Calculated properties

Task: estimate the r2SCAN+rVV10 result for Ba2YO3 (barium yttrium oxide) [I4mm].
Answer: formation energy -3.01 eV/atom

Q: What does r2SCAN+rVV10 give for As3 Cs1 In4 Se2 [P-4m2]?
A: The density is 5.39 g/cm³, the energy above competing phases is 21 meV/atom and the cohesive energy is 3.25 eV/atom.

Task: estimate the DFT (r2SCAN) result for Pt3Te8 (platinum telluride) [R-3].
Answer: volume 26.2 Å³/atom

Q: What does RPBE give for the (0001) surface of NiPd6Bi4Te4 [P3m1]?
A: The adsorption energy of O by RPBE is 1.61 eV, the adsorption energy of OH by RPBE is 0.96 eV and the adsorption energy of O less that of OH by RPBE is 0.65 eV.

Task: estimate the r2SCANh result for Bi23CuAl8O48 (bismuth copper aluminum oxide) [P1].
Answer: formation energy -1.69 eV/atom

Q: What does DFT (r2SCAN) give for Tl2CdO2 (thallium cadmium oxide) [R-3m]?
A: The shear modulus is 16 GPa and the Young's modulus is 40 GPa.

Q: What does hybrid DFT (HSE06) give for Sr4Ga2O6Te [I4/mmm]?
A: The calculated band gap is 0.88 eV.

Task: estimate the DFT (r2SCAN) result for As1 Ir1 Ni1 Se3 [Pc].
Answer: net magnetic moment 0.00 μB/atom